First-principles data

Pt3Rh3Ru2 (space group Immm, No. 71); r²SCAN; minimum ruthenium–rhodium bond distance d_min: 2.66 Å; minimum ruthenium–platinum bond distance d_min: 2.68 Å; minimum rhodium–platinum bond distance d_min: 2.71 Å
HfSbSe4 (space group C2/m, No. 12); r2SCAN+rVV10; colour parameter L*: 65; redness (a*): -2; colour coordinate b*: 5; CIELAB chroma C*: 6
AuCl6MnRb (space group C2, No. 5); r2SCAN+U+rVV10; me*[010]: 2.0 m_0; electron effective mass along a direction 2° from [101]: 7.5 m_0
Li5SbSe4 (space group Immm, No. 71); r²SCAN; minimum lithium–selenium bond distance d_min: 2.53 Å; minimum antimony–selenium bond distance d_min: 2.87 Å
Ba2GaInPd6 (space group R-3, No. 148); r²SCAN; ΔEf: -0.62 eV/atom
B2PdPt3 (space group Pm, No. 6); r²SCAN; interband ε2 at 0.5 eV: 16; interband ε2 at 0.75 eV: 16; interband ε2 at 1 eV: 12; interband ε2 at 1.25 eV: 10; interband ε2 at 1.5 eV: 12; interband ε2 at 2 eV: 18
Ga4Ir3Rh (space group P4/mmm, No. 123); r²SCAN; ΔEf: -0.51 eV/atom
Sc7Y (space group Fm-3m, No. 225); r²SCAN; magnetic moment per atom: 0.00 μB/atom
BeBrCl (space group Ima2, No. 46); r2SCAN+rVV10; ΔEf: -1.41 eV/atom
In2Sn4Sr3 (space group C2/m, No. 12); r²SCAN; bulk resistivity times mean free path along the axis where the product is largest: 292 ×10⁻¹⁶ Ω m²
Mg4NiZn (space group I4/mcm, No. 140); r²SCAN; interband ε2 at 3 eV: 7.9; interband ε2 at 5 eV: 2.1
CuScCl4 (space group C2/c); r2SCAN+rVV10; in-plane electron effective mass: 1.9 m_0; electron DOS mass mde: 2.7 m_0; effective density of states at the conduction band edge at 300 K: 1.1e+20 cm^-3; ΔE to next CB: 0.00 eV; effective mass (holes): 4.6 m_0; mh* (∥ layers): 3.4 m_0
AuLaPdSi2 (space group I-4m2, No. 119); r²SCAN; colour parameter L*: 74; redness (a*): 0.00; colour coordinate b*: 0.00; CIELAB chroma C*: 0.00
Ga2In3Sn3 (space group P-1, No. 2); r²SCAN; plasma energy ħω_p: 6.56 eV; root-mean-square Fermi velocity: 10.0 ×10⁵ m/s; ρ0λ product: 12.3 ×10⁻¹⁶ Ω m²; ωp,min: 5.64 eV; maximum plasma energy ħω_p: 7.43 eV; best-axis ρλ: 10.1 ×10⁻¹⁶ Ω m²
CoGa4LaRh2 (space group R-3m, No. 166); r²SCAN; La 5d electron count per atom (filled states): 2.1; lanthanum 5d band centre (filled states only, Fermi level at zero): -1.91 eV; La 4f electron count per atom (filled states): 0.1; lanthanum 4f band centre (filled states only, Fermi level at zero): -1.46 eV; Co 3d electron count per atom (filled states): 7.9; cobalt 3d band centre (filled states only, Fermi level at zero): -1.80 eV
Cl3Fr (space group Pnma, No. 62); r2SCAN+rVV10; calculated lowest direct bandgap: 2.82 eV; calculated band gap with SOC: 2.75 eV; calculated minimum direct band gap with spin-orbit coupling: 2.79 eV